{"formula": "F on O's site in amorphous InGaZnO4 of low density (5.53 g/cm³)", "case": "at an O site originally bonded to Zn at 1.82 Å, Ga at 1.90 Å, In at 2.21 Å, In at 2.49 Å", "xc": "HSE06 (relaxed in HSE06)", "remark": "a learned potential made the glass; not checked against measurements; one site in one model", "reaction energy of filling the O vacancy (negative if favourable) (from ½F2, charge 0 when empty and +1 when filled, Fermi level at the conduction band minimum) [eV]": -3.79, "reaction energy of filling the O vacancy (negative if favourable) (from ½F2, charge +2 when empty and +1 when filled, Fermi level at the conduction band minimum) [eV]": -4.26}